- Li2VF4 in Cmmm: r²SCAN+U crystallographic density D_x 3.14 g/cm^3, ΔE vs. competing phases 100 meV atom⁻¹